DFT results

perovskite BaZrO3 with 1 Ga for Zr and 1 Nb for Zr in 8 formula units, lowest arrangement found, stress-free, space group C2/m by r2SCAN+rVV10 (remark: not checked against measurements; its symmetry isn't settled) -> average length of the bonds to barium 2.937 Å, length of the shortest bond to any barium atom 2.880 Å, effective coordination number of Ba 11.9, maximum displacement d_max of Ba from its ideal site 0.07 Å, average length of the bonds to zirconium 2.090 Å, length of the shortest bond to any zirconium atom 2.059 Å